DFT results

* the reaction Cu(dmap)2* + H* → Cu(dmap)* + Hdmap* on Al-terminated θ-CuAl2(001), Hdmap: 1-dimethylamino-2-propanol, dmap: 1-dimethylamino-2-propoxide: harmonic transition-state theory on RPBE//rev-vdW-DF2 log10 kb (s⁻¹ per site, unit coverages) at 300 °C 3.2
* Mg solute atom in the Σ9 (221)/[1-10] symmetric tilt GB of face-centred cubic Ir, solute on the Ir site 0.6 Å away from the interface plane, boundary area of 0.89 nm² per solute atom: r2SCAN (remark: this method missed its lab check) dopant or impurity segregation energy, bulk Ir substitutional site as zero (negative if trapped) 0.44 eV
* SiH3N(CH3)2(ads) → N(CH3)2(ads) + SiH3(ads) on Mo(111): rev-vdW-DF2 (remark: this method missed its lab check; it probably has a faster way to split; no saddle was found on the path) Ea along the proposed path (from the adsorbed reactant) 0.26 eV, apparent barrier along the proposed path, referenced to the gas-phase reactant -2.02 eV
* theta-Al2O3 in C2/m, no. 12, (Hf_Al–Si_Al) defect complex, lowest-energy configuration for each charge state: HSE06 (remark: not checked against measurements) defect relaxation volume in charge state -2 at EF = E_VBM 15.6 Å³, defect relaxation volume in charge state -2 at EF = E_CBM 1.0 Å³, dE_f/dε_∥ ((001) biaxial strain, tension positive, charge state -2, EF = E_VBM) -145 meV/%, linear coefficient of E_f(ε) for uniaxial stress in the [100] direction, ε > 0 in tension, charge state -2, εF at the VBM 4 meV/%